DFT results

- KAuSe (Cmcm), (010) surface, 16.3 Å film: optB86b-vdW (remark: doubtful: it includes the strain energy of another functional's geometry) surface energy γ 0.32 J m-2
- Y5ScSb6 (No. 12), Te-for-Sb substitution (Te_Sb) (site 2 of 2), site fraction 1/18: BEEF-vdW N(E) within ~0.4 eV of EF 0.189 states/eV per atom
- D022 NbAl3: HISS N(E) within ~0.4 eV of EF 0.111 states/eV per atom
- Sr2PtSn6 (No. 164): PET-MAD-S 1.6 (machine-learned potential) elastic constant C44 16.84 GPa, Poisson's ratio from the Hill-averaged bulk and shear moduli 0.327, longitudinal wave speed cL in a polycrystal 2.921 km s⁻¹, polycrystalline transverse sound velocity 1.483 km s⁻¹, Debye characteristic temperature from elastic data 164.6 K
- RbMgCrF6 (No. 149): LDA highest spin magnetic moment among all atomic sites 2.970 Bohr magnetons
- ScHf2NbO8 (No. 82), neutral Hf vacancy (V_Hf) (4-fold site), supercell size: 24 atoms, reference: pure elements: LDA (remark: doubtful: it includes the strain energy of another functional's geometry) defect formation enthalpy ΔHf 17.69 eV
- Nb3TeSe (No. 42): r²SCAN+D3(BJ) ΔEf -0.56 eV atom⁻¹
- ZrAgAl (Cmcm), (100) surface, 9.3 Å film: r²SCAN+SOC surface energy γ 1.61 J m-2
- Ba3Ru4Ga4 (No. 217): PET-MAD-S 1.6 (machine-learned potential) modulus of rigidity (Hill average) 24.44 GPa, Young's modulus (Voigt–Reuss–Hill average) 65.63 GPa, elastic constant C11 100.8 GPa, elastic constant C12 53.68 GPa, elastic constant C44 25.04 GPa, Poisson's ratio from the Hill-averaged bulk and shear moduli 0.342
- TlGaSe2 (No. 140), (100) surface, film 11.9 angstroms in thickness: HSE06 theoretical Eg (direct) 1.304 eV
- Al7P4As3 (No. 1), neutral P self-interstitial (P_i), cell size N_atoms = 28: LDA (remark: doubtful) net spin magnetic moment per cell 0.267 Bohr magnetons, highest spin magnetic moment among all atomic sites 0.030 Bohr magnetons
- Pt3S2TeSe3, 2D slab: LDA (remark: doubtful: it includes the strain energy of another functional's geometry) ΔEf -0.34 eV atom⁻¹
- Pd3Au2Al (No. 65): LDA N(E) within ~0.4 eV of EF 0.298 states/eV per atom
- ScPd5Ag2 (No. 139), (100) surface, film 4.0 angstroms in thickness: PBEsol N(E) within ~0.2 eV of EF 0.521 states/eV per atom
- BaAgP (No. 194), (11-20) surface, film 4.4 angstroms in thickness: r²SCAN+SOC surface energy γ 0.74 J m-2
- VPd8 (No. 139), Pt-for-Pd substitution (Pt_Pd) (next to 10 Pd and 2 V), site fraction 1/24: HSE06 N(E) within ~0.4 eV of EF 0.673 states/eV per atom